First-principles data

Calculations on V_O in low-density a-InGaZnO$_4$ (4.75 g/cm³) (168-atom supercell, sample 5, E$_F$ at the CBM, referenced to ½O$_2$) with HISS (remark: a learned potential made the glass; not checked against measurements) yield a defect formation energy at the lowest-energy site, q = +2 of 4.04 eV and a defect formation energy at the lowest-energy site, q = 0 of 2.88 eV.